crystal	space group	system	method	remark	result
Ga4AlP4As	I-4m2	neutral Al-on-As antisite, 50-atom cell	PBEsol	doubtful: the moment doesn't fit the electron count, so bands are partly filled on this k-mesh	total magnetization of the cell 1.852 μB; largest atomic spin magnetic moment 0.226 μB
Pb2SnSSe2	Imm2	-	PBEsol	-	mean atomic volume 26.6 Å^3/atom
hexagonal InAl2P2As	P6_3mc, #186	-	PET-OMat-S (machine-learned potential)	without LO-TO splitting	maximum zone-center phonon frequency (no LO-TO splitting) 427 cm-1
triclinic Pt2Se3Te	P1, #1	V(Pt)^{0} (next to 4 Se and 2 Te), simulation box of 36 atoms	rVV10	-	electronic density of states near the Fermi level (within about 0.4 eV) 0.381 states/eV per atom